Computed values

Task: estimate the HISS result for an N dangling-bond site backed by two Si with F added, close to the Si3N4/polar-Al0.25Ga0.75N interfaces (a-Si3N4/Al0.25Ga0.75N(000-1) N-face, interface 2, 4.6 Å into the a-Si3N4) (remark: one site in one model; shallow levels aren't counted; a lower structure may be missing; the passivant doesn't stay bonded at the defect; the defect moves or rebonds away from this site; a nearby site is lower; a lower state of another sort isn't counted; the carrier is trapped on other atoms nearby).
Answer: thermodynamically stable charge state for EF at the Al0.25Ga0.75N valence band maximum 1 e and q(EF = E_CBM), Al0.25Ga0.75N -2 e